| compound | space group | case | method | remark | result |
|---|---|---|---|---|---|
| zinc-blende BAs | - | W atom occupying a B lattice site, with the pure elements as reservoirs | rev-vdW-DF2 with HSE06 band edges | not checked against measurements | midgap formation energy 5.28 eV; energetically most favorable charge state, Fermi level halfway between VBM and CBM 0.00 e |
| cubic BP | - | Ni atom occupying a B lattice site, with the pure elements as reservoirs | rev-vdW-DF2 with HSE06 band edges | not checked against measurements | midgap formation energy 2.71 eV; energetically most favorable charge state, Fermi level halfway between VBM and CBM 0.00 e |
| β-Si3N4 | P6_3/m | Cd atom occupying a Si lattice site, with the pure elements as reservoirs | rev-vdW-DF2 with HSE06 band edges | not converged with the cell's size; not checked against measurements | midgap formation energy 5.57 eV; energetically most favorable charge state, Fermi level halfway between VBM and CBM -2 e |
| 2H-MoS2 | - | Ge atom occupying a Mo lattice site, with the pure elements as reservoirs | r2SCAN+rVV10 with HSE06 band edges | not checked against measurements | midgap formation energy 4.99 eV; energetically most favorable charge state, Fermi level halfway between VBM and CBM -1 e |
| As2Se3 | C2/m | interstitial Cr atom, with the pure elements as reservoirs | r2SCAN+rVV10 with HSE06 band edges | a lower state may be missing; not checked against measurements | midgap formation energy -0.02 eV; energetically most favorable charge state, Fermi level halfway between VBM and CBM 2 e |
| ordered In0.75Al0.25As | P-43m | Co atom occupying an Al lattice site, an ordered alloy, with the pure elements as reservoirs | rev-vdW-DF2 with HSE06 band edges | not checked against measurements | midgap formation energy 2.35 eV; energetically most favorable charge state, Fermi level halfway between VBM and CBM -1 e |
| ordered PbZr0.5Ti0.5O3 | R3m | Sn atom occupying a Pb lattice site, on the 3a site with 9 O neighbours at a mean 2.77 Å, with the pure elements as reservoirs | HSE06 hybrid DFT | not checked against measurements | midgap formation energy 0.15 eV; energetically most favorable charge state, Fermi level halfway between VBM and CBM 0.00 e; E_f(q = +2, EF = E_VBM) -2.40 eV; E_f(q = 0, EF = E_VBM) 0.15 eV |
| InN | - | interstitial Cr atom, with the pure elements as reservoirs | rev-vdW-DF2 with HSE06 band edges | an unsure finite-size correction; a lower state may be missing; not checked against measurements | midgap formation energy 0.31 eV; energetically most favorable charge state, Fermi level halfway between VBM and CBM 3 e |
| monoclinic HfO2 | P21/c | interstitial Ta, with the pure elements as reservoirs | rev-vdW-DF2 with HSE06 band edges | a lower state may be missing; an unsure finite-size correction; not checked against measurements | midgap formation energy 3.43 eV; energetically most favorable charge state, Fermi level halfway between VBM and CBM 4 e |
| monoclinic ZrO2 | - | As atom occupying an O lattice site, on the 4e site with 3 Zr + 1 O neighbours at a mean 2.21 Å, with the pure elements as reservoirs | r2SCAN with HSE06 band edges | not checked against measurements | midgap formation energy 7.69 eV; energetically most favorable charge state, Fermi level halfway between VBM and CBM 3 e |
| GaSb | - | Ta atom occupying a Ga lattice site, with the pure elements as reservoirs | HSE06 hybrid DFT | an unsure finite-size correction; a hybrid suits this metal reservoir poorly; not checked against measurements | midgap formation energy 2.83 eV; energetically most favorable charge state, Fermi level halfway between VBM and CBM 0.00 e; E_f(q = 0, EF = E_VBM) 2.83 eV |
| bixbyite In2O3 | Ia-3 | Zn on In's site, on the 24d site with 6 O neighbours at a mean 2.19 Å, with the pure elements as reservoirs | HSE06 hybrid DFT | not checked against measurements | midgap formation energy 2.49 eV; energetically most favorable charge state, Fermi level halfway between VBM and CBM -1 e; E_f(q = +2, EF = E_VBM) 0.72 eV; E_f(q = +1, EF = E_VBM) 1.47 eV; E_f(q = -1, EF = E_VBM) 3.79 eV |
| quartz (SiO2) | P3_221 | vanadium atom occupying a Si lattice site, with the pure elements as reservoirs | HSE06 hybrid DFT | a hybrid suits this metal reservoir poorly; not checked against measurements | midgap formation energy 1.69 eV; energetically most favorable charge state, Fermi level halfway between VBM and CBM 0.00 e; E_f(q = +1, EF = E_VBM) -1.18 eV; E_f(q = 0, EF = E_VBM) 1.69 eV; E_f(q = -1, EF = E_VBM) 6.56 eV |
| Si | - | Mn on a lattice site, with the pure elements as reservoirs | HSE06 hybrid DFT | a hybrid suits this metal reservoir poorly; not checked against measurements | midgap formation energy 1.91 eV; energetically most favorable charge state, Fermi level halfway between VBM and CBM 0.00 e; E_f(q = +1, EF = E_VBM) 1.76 eV; E_f(q = 0, EF = E_VBM) 1.91 eV; E_f(q = -1, EF = E_VBM) 2.59 eV |
| 2H-WS2 | P6_3/mmc | Ir atom occupying a W lattice site, with the pure elements as reservoirs | r2SCAN+rVV10 with HSE06 band edges | not checked against measurements | midgap formation energy 4.23 eV; energetically most favorable charge state, Fermi level halfway between VBM and CBM 0.00 e |
| h-BN | P6_3/mmc | Bi atom occupying a B lattice site, with the pure elements as reservoirs | HSE06 hybrid DFT | not checked against measurements | midgap formation energy 7.96 eV; energetically most favorable charge state, Fermi level halfway between VBM and CBM 0.00 e; E_f(q = +1, EF = E_VBM) 7.61 eV; E_f(q = 0, EF = E_VBM) 7.96 eV; E_f(q = -2, EF = E_VBM) 17.61 eV |
| tetragonal BaTiO3 | P4mm | Sn atom occupying a Ti lattice site, with the pure elements as reservoirs | rev-vdW-DF2 with HSE06 band edges | the perfect host is probably unstable at 0 K; not checked against measurements | midgap formation energy 4.81 eV; energetically most favorable charge state, Fermi level halfway between VBM and CBM 0.00 e |
| cubic SrTiO3 | - | B atom occupying a Sr lattice site, with the pure elements as reservoirs | HSE06 hybrid DFT | not checked against measurements | midgap formation energy 1.97 eV; energetically most favorable charge state, Fermi level halfway between VBM and CBM 1 e; E_f(q = +1, EF = E_VBM) 0.31 eV |
| B-Ta2O5 | - | interstitial K atom, with the pure elements as reservoirs | r2SCAN with HSE06 band edges | a lower state may be missing; not checked against measurements | midgap formation energy 0.01 eV; energetically most favorable charge state, Fermi level halfway between VBM and CBM 1 e |
| HfZrO4 | P-1 | Ti on Hf's site, an ordered alloy, with the pure elements as reservoirs | HSE06 hybrid DFT | a hybrid suits this metal reservoir poorly; not checked against measurements | midgap formation energy 1.83 eV; energetically most favorable charge state, Fermi level halfway between VBM and CBM 0.00 e; E_f(q = 0, EF = E_VBM) 1.83 eV; E_f(q = -1, EF = E_VBM) 5.57 eV; E_f(q = -2, EF = E_VBM) 10.76 eV |
| anatase (TiO2) | - | F atom occupying an O lattice site, with the pure elements as reservoirs | rev-vdW-DF2 with HSE06 band edges | not checked against measurements | midgap formation energy -1.85 eV; energetically most favorable charge state, Fermi level halfway between VBM and CBM 1 e |
| ordered Sc0.125Al0.875N | Cm | Si atom occupying a Sc lattice site, an ordered alloy, with the pure elements as reservoirs | HSE06 hybrid DFT | a lower state may be missing; a hybrid suits this metal reservoir poorly; not checked against measurements | midgap formation energy 0.08 eV; energetically most favorable charge state, Fermi level halfway between VBM and CBM 1 e; E_f(q = +1, EF = E_VBM) -2.61 eV |
| A-type La2O3 | - | C atom occupying an O lattice site, on the 1a site with 6 La + 6 O neighbours at a mean 2.94 Å, with the pure elements as reservoirs | HSE06 hybrid DFT | not checked against measurements | midgap formation energy 7.58 eV; energetically most favorable charge state, Fermi level halfway between VBM and CBM 2 e; E_f(q = +4, EF = E_VBM) -2.89 eV; E_f(q = +2, EF = E_VBM) 2.31 eV; E_f(q = +1, EF = E_VBM) 5.29 eV; E_f(q = 0, EF = E_VBM) 8.29 eV |
| AlSb | - | Ga atom occupying an Al lattice site, with the pure elements as reservoirs | r2SCAN+rVV10 with HSE06 band edges | not checked against measurements | midgap formation energy 0.08 eV; energetically most favorable charge state, Fermi level halfway between VBM and CBM 0.00 e |
| ferroelectric LiTaO3 | R3c | F on O's site, with the pure elements as reservoirs | r2SCAN with HSE06 band edges | not checked against measurements | midgap formation energy -1.49 eV; energetically most favorable charge state, Fermi level halfway between VBM and CBM 1 e |
| Al7BN8 | Cm | interstitial Na atom, an ordered alloy, with the pure elements as reservoirs | rev-vdW-DF2 with HSE06 band edges | a lower state may be missing; not checked against measurements | midgap formation energy 3.37 eV; energetically most favorable charge state, Fermi level halfway between VBM and CBM 1 e |
| zinc-blende InAs | F-43m | Sr on In's site, with the pure elements as reservoirs | rev-vdW-DF2 with HSE06 band edges | not checked against measurements | midgap formation energy 0.08 eV; energetically most favorable charge state, Fermi level halfway between VBM and CBM 0.00 e |
| orthorhombic GeSe | - | C atom occupying a Se lattice site, with the pure elements as reservoirs | HSE06 hybrid DFT | not checked against measurements | midgap formation energy 3.30 eV; energetically most favorable charge state, Fermi level halfway between VBM and CBM -2 e; E_f(q = 0, EF = E_VBM) 4.07 eV; E_f(q = -1, EF = E_VBM) 4.33 eV; E_f(q = -2, EF = E_VBM) 4.65 eV |
| rutile MgF2 | P42/mnm | Ga on Mg's site, with the pure elements as reservoirs | rev-vdW-DF2 with HSE06 band edges | not checked against measurements | midgap formation energy 3.44 eV; energetically most favorable charge state, Fermi level halfway between VBM and CBM 1 e |
| fluorite CaF2 | - | interstitial B atom, with the pure elements as reservoirs | rev-vdW-DF2 with HSE06 band edges | a lower state may be missing; an unsure finite-size correction; not checked against measurements | midgap formation energy 3.55 eV; energetically most favorable charge state, Fermi level halfway between VBM and CBM 3 e |
| α-MoTe2 | - | Hf atom occupying a Mo lattice site, with the pure elements as reservoirs | rev-vdW-DF2 with HSE06 band edges | not checked against measurements | midgap formation energy -0.88 eV; energetically most favorable charge state, Fermi level halfway between VBM and CBM -2 e |
| ordered Ga0.125Al0.875N | Cm | Co atom occupying an Al lattice site, an ordered alloy, on the 2a site with 4 N neighbours at a mean 1.90 Å, with the pure elements as reservoirs | rev-vdW-DF2 with HSE06 band edges | not checked against measurements | midgap formation energy 4.99 eV; energetically most favorable charge state, Fermi level halfway between VBM and CBM -1 e |